## TaNbWSi<sub>6</sub> in No. 42
hybrid DFT (HSE06) results
remark: doubtful: it includes the strain energy of another functional's geometry
ΔE<sub>f</sub>: -0.44 eV atom⁻¹

## Zr<sub>4</sub>NbPd<sub>3</sub> in No. 123, (110) facet, film 12.0 angstroms in thickness
SG4 results
E<sub>vac</sub> − E<sub>F</sub>: 3.77 eV